Crystal  Case  Theory  Remark  Mean Se nearest-neighbour bond length [Å]  Displacement of the Se atom from its ideal lattice site [Å]  ⟨dNN⟩ of the replaced atom in the pure host [Å]
BAs (F-43m) with Se on 1.56% of the As sites (5.7×10²⁰ cm⁻³)  periodic array of neutral dopants, at the undoped r2SCAN lattice, site symmetry -43m  r²SCAN  not checked against measurements  2.126  0.00  2.072